[HSE06] antiperovskite Mg3NAs in Pm-3m, at a pressure of 5 GPa: theoretical band gap = 2.31 eV
[r2SCAN] NaMgAsO4 in I-4, at 20 GPa (remark: doubtful: two programs disagree under PBEsol): theoretical band gap = 4.93 eV
[HSE06] C1 N3 V2 Zr2 in Cmmm: theoretical band gap = 0.00 eV
[LAK] Cs2 S1 Sb2 Se3 in P1: theoretical band gap = 1.84 eV
[evGW0@r2SCAN] As2 B3 Sb1 in I-4m2, biaxially strained by +1% in the (001) plane: theoretical band gap = 1.43 eV
[r2SCAN] K2 Li2 Se4 Ti1 in C222, shear strain of +1.5% between the [100] and [001] directions: theoretical band gap = 2.06 eV
[OFR2] ZrSn2Ga in I4/mmm: theoretical band gap = 0.00 eV
[HSE06] Ba4PtP in P2/m, -0.5% biaxial strain in the (010) plane: theoretical band gap = 0.00 eV